Calculated properties

Calculations on a surface Al atom (bonded to 3 O, and to Cl of the adsorbate; 0.5 Å above the adsorbate-free surface's top heavy atom) beside the adsorbed product of the step SiMe3Cl → SiMe3* + Cl* on bare alpha-Al2O3 (0001) (coverage 0.73 × 10¹⁴ cm⁻²) with r2SCAN ΔSCF on r2SCAN+rVV10 geometries (remark: its lab check passed, but had no case like this; the product may have lower forms) yield a ΔBE(Al 2p3/2) vs. the substrate peak of -0.80 eV, an Al 2p3/2 CLS in the initial-state approximation, relative to the substrate peak of -1.10 eV and a screening component of the substrate-referenced aluminum 2p3/2 binding-energy shift of 0.30 eV.
Calculations on a surface Al atom (bonded to 6 Ru and 4 Al, and to Cl of the adsorbate; 0.1 Å below the adsorbate-free surface's top heavy atom; one of 2 alike) beside reacted InCl3 (split into ClIn (on Ru) and 2 × Cl (on Al and Ru)) on bare, unpassivated (110) RuAl (coverage 1.00 × 10¹⁴ cm⁻²) with RPBE ΔSCF on r2SCAN+rVV10 geometries (remark: its lab check passed, but had no case like this; other products may be lower) yield a ΔBE(Al 2p3/2) vs. the substrate peak of 0.64 eV.
Calculations on a surface Al atom (bonded to 6 Ni and 3 Al, and to Cl of the adsorbate; 0.1 Å above the adsorbate-free surface's top heavy atom; one of 4 alike) beside intact adsorbed HfCl4 on bare NiAl(110) (coverage 1.08 per nm²) with PBEsol ΔSCF on r2SCAN+rVV10 geometries (remark: its lab check passed, but had no case like this) yield a ΔBE(Al 2p3/2) vs. the substrate peak of 0.34 eV.
Calculations on an Al atom (in C3H9AlNO; bonded to O and N, and to 2 N of the surface) of the adsorbed product of the step N-AlMe(OiPr)* + NH3 → N-Al(NH2)(OiPr)* + CH4 (earlier: AlMe2(OiPr) monomer binds at N-H and loses Me as CH4) on AlN(10-10) with one NH2 adsorbed at each top-layer Al site and one H at each top-layer N site (coverage 1.08 × 10¹⁴ cm⁻²) with HSE06 ΔSCF on r2SCAN+rVV10 geometries (remark: its lab check passed, but had no case like this; the product may have lower forms) yield a ΔBE(Al 2p3/2) vs. the substrate peak of 0.29 eV.